Calculated properties

[r2SCAN+rVV10] Ba₃GeO (Pbcm): formation energy per atom = -1.56 eV atom⁻¹